Compound	Symmetry	Theory	Remark	Net moment [μB/atom]
Cd1 Cu2 S2 Se2 Si1	C2	r2SCAN	-	0.00
O3 V1 Zn1	C2/c	r2SCAN+U	the magnetic order is undecided	0.20
NiCu3Al6	P3m1	r2SCAN	-	0.00
Co1 La3	Pnma	r2SCAN	-	0.11
ordered GeTe$_{0.2}$Se$_{0.8}$	R3m	r2SCAN+rVV10	-	0.00
Bi3InTe4	R-3m	vdW-DF3-opt2	-	0.00
Mn7 N2 Zn1	P4/mmm	r2SCAN	-	1.15
Ca1 In6 Tm1	P4/mmm	r2SCAN	4f moments left out	0.00
B2 Fe1 In1 O6	R$\bar{3}$	r2SCAN	-	0.00
Fe1 Mo17 N36	Cm	r2SCAN	the magnetic order is undecided	0.04
W2Mo3	I4/mmm	r2SCAN	-	0.00
Ca1 Cr2 Hg1 Mg28 O32	Fmmm	HSE06	the magnetic order is undecided	0.00
Lu1 Nb1 O6 Sr2	P2$_{1}$/c	HSE06	-	0.00
As1 B1 Si2	I$\bar{4}$2d	r2SCAN	-	0.00
Cu3 Ge1 Pd4	I4/mmm	r2SCAN	-	0.00
B2 Ir3 Pr1	P6/mmm	r2SCAN+rVV10	4f moments left out	0.00